Simulation summary

compound & symmetry & case & functional & remark & result \\
\hline
C2Hf3N6Nb5 & #38 & +2% biaxial strain in the (001) plane, other dimensions held & GGA-PBE & - & density of states within about 0.4 eV of the Fermi level 0.374 states/eV per atom; energy relative to the unstrained cell 17.62 meV/atom; mean in-plane stress, positive in tension 11.98 GPa \\
AlAs3In2 & #156 & - & GW (G0W0@PBE) & - & theoretical band gap 0.66 eV \\
Pd3Nb2S8 & Pbam & - & BLYP & - & hole mass (harmonic mean over directions) 0.815 m_e \\
O9Pb3TiZr2 & #8 & +2.25% uniaxial strain along [001] & CHGNet 0.3.0+D3(BJ) (machine-learned potential) & - & energy relative to the unstrained cell 2.278 meV/atom; uniaxial stress, positive in tension 2.409 GPa \\
As5Ga3In2 & #160 & +2% biaxial strain in the (0001) plane & PW91 & - & energy relative to the unstrained cell 7.485 meV/atom; mean in-plane stress, positive in tension 2.195 GPa \\
B2CuNaTe4 & #97 & - & PET-OMat-S (machine-learned potential) & - & volume 22.5 Å³/atom \\
GaAl3O6 & R3 & +4.5% shear strain between [11-20] and [1-100] & MACE-MPA-0 (machine-learned potential) & - & energy relative to the unstrained cell 7.566 meV/atom; shear stress 5.964 GPa \\
S2Se4Sn3 & #12 & +0.5% biaxial strain in the (100) plane & PBE+D3(BJ) & - & energy relative to the unstrained cell 0.217 meV/atom; mean in-plane stress, positive in tension 0.360 GPa \\
Co3Pd & P-3m1 & +1.5% uniaxial strain along [0001] & GGA-PBEsol & doubtful & density of states within about 0.4 eV of the Fermi level 1.052 states/eV per atom; spin polarisation near the Fermi level -59.22 % \\
ScNbSe6 & - & sheet & GGA-PBE & doubtful & work function 5.56 eV \\
C2Mo3O4Ti3 & #164 & - & PET-OMAD-S (machine-learned potential) & - & volume 10.0 Å³/atom \\
LaPt2GeSn & Pmm2 & - & PET-OMat-S (machine-learned potential) & - & volume 21.6 Å³/atom \\
W2Nb & I4/mmm & on the lattice of W2Mo & GGA-PBEsol & - & theoretical band gap 0.00 eV \\
alpha′-Ag3In & #221 & +3% uniaxial strain along [001] & rVV10 & doubtful: the k-mesh, or the interpolation on it, may be too coarse & lowest optical phonon at the zone centre (negative if imaginary) 79.24 cm⁻¹ \\
NdOSbZn & #129 & - & LDA & - & volume 19.1 Å³/atom \\
tetratantalum hafnium pentacarbide & #166 & +1% biaxial strain in the (0001) plane & GGA-PBEsol & - & density of states within about 0.2 eV of the Fermi level 0.268 states/eV per atom; energy relative to the unstrained cell 4.312 meV/atom; mean in-plane stress, positive in tension 6.138 GPa \\